Simulation summary

When an O atom (of a hydroxyl; neighbours Zn at 2.07 Å (which has 5 O), Zn at 2.13 Å (4 O), In at 2.36 Å (6 O); H at 0.968 Å; 0.97 Å from the defect) at interstitial H (charge +1; as a hydroxyl; nearest metals Zn at 2.5 Å, Zn at 2.5 Å, Zn at 2.7 Å, Zn at 2.7 Å and In at 2.8 Å) in amorphous indium zinc oxide with an atomic In:Zn ratio of 1:2 is calculated with r2SCAN with a full core hole (remark: such values missed their lab check; a learned potential made the glass), the defect-induced shift of the same atom's O K-edge onset is 1.70 eV and the O K-edge XAS spectral centroid relative to that of the same atom in the absence of the defect is 1.03 eV.

When the aqueous cleavage of the Mo-O bond of MoO2(OH)-OMoO2OH (a cluster model of MoO3) by HF2⁻ (2 further explicit waters, etchant at 1 mol/L, a path on which the metal first binds the new group) is calculated with ωB97M-V/C-PCM//B3LYP-D4 (remark: this method missed its lab check; includes the metal's uptake of water; the metal may hold too few waters; forms with a further bridge, which can be much lower, were left out), the Gibbs free energy of the third intermediate (bond intact, new non-water ligand on the metal) relative to the separated reactants at 25 °C is -63.1 kJ/mol, the ΔG(isolated reactants → Mo–O cleavage TS4) at 25 °C is -32.6 kJ/mol and the Gibbs free energy of the product complex relative to the separated reactants at 25 °C is -66.9 kJ/mol.

We ran HSE06 on r2SCAN geometries on In on Ga's site at the Ga core of the Lomer edge dislocation in cubic GaP in F$\bar{4}$3m (Burgers vector 1/2⟨110⟩, line along ⟨110⟩, glide plane (001), core structure: 5/7 ring, one defect per 15.4 Å of line) (remark: the same calculation in r2SCAN missed its lab check in Si; the crystal between the cell's cores is strongly sheared) and found that its binding energy to the dislocation in charge state 0 (positive = attractive) is 0.51 eV.

We ran transition-state theory on HSE06-D3(BJ)//r2SCAN+rVV10 on the reaction O-WF3(OH)2* + H2O → O-WF2(OH)3* + HF (co-reactant's ligand exchange; following O-H* + WF6 → O-WF5* + HF and then O-WF5* + H2O → O-WF4(OH)* + HF and then O-WF4(OH)* + H2O → O-WF3(OH)2* + HF; the grafted W is bonded to one O of the surface) on α-cristobalite SiO$_2$(101) surface with 4.9 single silanol groups/nm² (computational cell spanning 1.63 nm^2) (remark: r2SCAN+rVV10 missed its lab check on barriers; a higher saddle may lie on the way) and found that its base-10 logarithm of the forward reaction rate constant (s⁻¹) from the adsorbed complex at 300 °C is 1.8 and its base-10 logarithm of the forward reaction rate constant (s⁻¹) from the adsorbed complex at 400 °C is 3.3.